melt-quenched amorphous Sb57S43
functional: r²SCAN+rVV10
remark: a learned potential made the glass
harmonic heat capacity at 500 K: 0.294 J/g·K
harmonic heat capacity at 600 K: 0.295 J/g·K

melt-quenched amorphous Ga2O3-ZnO (molar ratio 46:54)
functional: r²SCAN+rVV10
remark: a learned potential made the glass
harmonic heat capacity at 100 K: 0.219 J/g·K
harmonic heat capacity at 150 K: 0.317 J/g·K
harmonic heat capacity at 200 K: 0.392 J/g·K
harmonic heat capacity at 250 K: 0.450 J/g·K
harmonic heat capacity at 300 K: 0.492 J/g·K
harmonic heat capacity at 400 K: 0.547 J/g·K

amorphous Al61Mg23Ca16 oxynitride with 47% N
functional: r²SCAN+rVV10
remark: a learned potential made the glass
harmonic heat capacity at 500 K: 0.986 J/g·K
harmonic heat capacity at 600 K: 1.03 J/g·K

melt-quenched amorphous Nb2O5-SiO2 (molar ratio 40.8:59.2)
functional: r²SCAN+rVV10
remark: a learned potential made the glass; the cells have voids
harmonic heat capacity at 100 K: 0.218 J/g·K
harmonic heat capacity at 150 K: 0.330 J/g·K
harmonic heat capacity at 200 K: 0.419 J/g·K
harmonic heat capacity at 250 K: 0.489 J/g·K
harmonic heat capacity at 300 K: 0.545 J/g·K
harmonic heat capacity at 400 K: 0.623 J/g·K

melt-quenched amorphous Se56As31Si13
functional: r²SCAN+rVV10
remark: a learned potential made the glass
harmonic heat capacity at 500 K: 0.340 J/g·K
harmonic heat capacity at 600 K: 0.344 J/g·K

melt-quenched amorphous Te51As49
functional: r²SCAN+rVV10
remark: a learned potential made the glass
harmonic heat capacity at 100 K: 0.189 J/g·K
harmonic heat capacity at 150 K: 0.215 J/g·K
harmonic heat capacity at 200 K: 0.227 J/g·K
harmonic heat capacity at 250 K: 0.233 J/g·K
harmonic heat capacity at 300 K: 0.237 J/g·K
harmonic heat capacity at 400 K: 0.240 J/g·K

melt-quenched amorphous P2O5-doped SiO2 (13 mol% P2O5)
functional: r²SCAN+rVV10
remark: a learned potential made the glass
harmonic heat capacity at 500 K: 0.964 J/g·K
harmonic heat capacity at 600 K: 1.03 J/g·K

amorphous As41Ge18Te41
functional: r²SCAN+rVV10
remark: a learned potential made the glass
harmonic heat capacity at 500 K: 0.256 J/g·K
harmonic heat capacity at 600 K: 0.257 J/g·K

melt-quenched amorphous Se73Si15Ge12
functional: r²SCAN+rVV10
remark: a learned potential made the glass
harmonic heat capacity at 500 K: 0.342 J/g·K
harmonic heat capacity at 600 K: 0.345 J/g·K

a-Fe52Co28Zr20
functional: r²SCAN
remark: a learned potential made the glass; some cells are partly ordered
harmonic heat capacity at 500 K: 0.381 J/g·K
harmonic heat capacity at 600 K: 0.384 J/g·K

melt-quenched amorphous Ta2O5-SiO2-Ga2O3 (molar ratio 57.3:38.7:4)
functional: r²SCAN+rVV10
remark: a learned potential made the glass
harmonic heat capacity at 100 K: 0.141 J/g·K
harmonic heat capacity at 150 K: 0.207 J/g·K
harmonic heat capacity at 200 K: 0.260 J/g·K
harmonic heat capacity at 250 K: 0.300 J/g·K
harmonic heat capacity at 300 K: 0.332 J/g·K
harmonic heat capacity at 400 K: 0.377 J/g·K

melt-quenched amorphous Se53Ge28Ga19
functional: r²SCAN+rVV10
remark: a learned potential made the glass
harmonic heat capacity at 500 K: 0.325 J/g·K
harmonic heat capacity at 600 K: 0.326 J/g·K